Task: estimate the transition-state theory with Eckart tunneling on ωB97M-V//ωB97X-D3(BJ) result for the gas-phase protolysis RuOClF3 + HCl → RuOCl2F2 + HF (remark: this method missed its lab check on rates).
Answer: log10 of the rate constant in cm³ molecule⁻¹ s⁻¹ (100 °C, high-pressure limit) -19.3, log10 of the rate constant in cm³ molecule⁻¹ s⁻¹ (200 °C, high-pressure limit) -18.1, log10 of the rate constant in cm³ molecule⁻¹ s⁻¹ (300 °C, high-pressure limit) -17.3 and log10 of the rate constant in cm³ molecule⁻¹ s⁻¹ (400 °C, high-pressure limit) -16.7

Task: estimate the transition-state theory with Eckart tunneling on r2SCAN-D4//ωB97X-D3(BJ) result for the gas-phase protonolysis Ir(acac)(cod) + H2O2 → Ir(OOH)(cod) + Hacac (Hacac: acetylacetone (enol), acac: acetylacetonate, cod: 1,5-cyclooctadiene) (remark: the same calculation in ωB97M-V missed its lab check on rates; in ωB97M-V at 300 °C it's limited by the products' separation, so only an upper bound; a species has a lower, rearranged form; a species is a high-lying singlet, not what would really form).
Answer: log10 of the rate constant in cm³ molecule⁻¹ s⁻¹ (100 °C, high-pressure limit) -22.0, log10 of the rate constant in cm³ molecule⁻¹ s⁻¹ (200 °C, high-pressure limit) -19.0, log10 of the rate constant in cm³ molecule⁻¹ s⁻¹ (300 °C, high-pressure limit) -17.6 and log10 of the rate constant in cm³ molecule⁻¹ s⁻¹ (400 °C, high-pressure limit) -17.1

Q: What does transition-state theory with Eckart tunneling on ωB97M-V//ωB97X-D3(BJ) give for the gas-phase abstraction Sc(Me-amd)Cp2 + H → Sc(CH3NC(CH3)NCH2)Cp2 + H2 (Me-amd: N,N'-dimethylacetamidinate) (remark: not checked against measurements)?
A: The log10 of the rate constant in cm³ molecule⁻¹ s⁻¹ (100 °C, high-pressure limit) is -12.9, the log10 of the rate constant in cm³ molecule⁻¹ s⁻¹ (200 °C, high-pressure limit) is -12.6, the log10 of the rate constant in cm³ molecule⁻¹ s⁻¹ (300 °C, high-pressure limit) is -12.3 and the log10 of the rate constant in cm³ molecule⁻¹ s⁻¹ (400 °C, high-pressure limit) is -12.1.

Q: What does transition-state theory with Eckart tunneling on PW6B95-D3(BJ)//ωB97X-D3(BJ) give for the gas-phase reaction Mo(N(CH3)2)4 + Si(NH2)4 → Mo(NHSi(NH2)3)(N(CH3)2)3 + HN(CH3)2 (second reactant: a molecular model of an amino group; surface modeled: silicon nitride) (remark: not checked against measurements; another of the model's groups binds in the highest saddle, which may lie too low)?
A: The log10 of the rate constant in cm³ molecule⁻¹ s⁻¹ (100 °C, high-pressure limit) is -20.4, the log10 of the rate constant in cm³ molecule⁻¹ s⁻¹ (200 °C, high-pressure limit) is -19.6, the log10 of the rate constant in cm³ molecule⁻¹ s⁻¹ (300 °C, high-pressure limit) is -19.0 and the log10 of the rate constant in cm³ molecule⁻¹ s⁻¹ (400 °C, high-pressure limit) is -18.5.